Calculated properties

A surface Mo atom (bonded to H and 10 Mo; level with the adsorbate-free surface's top heavy atom; one of 4 alike) beside reacted C2H4 (split into C2H2 (on Mo) and 2 × H (on Mo)) on bare Mo(110) surface (coverage 0.89 per nm²) was studied in r²SCAN+rVV10 (remark: other products may be lower), where its interatomic distance between bonded Mo and H atoms equals 2.06 Å, its minimum Mo–Mo bond length equals 2.63 Å and its Mo-Mo bond length (max) equals 3.18 Å.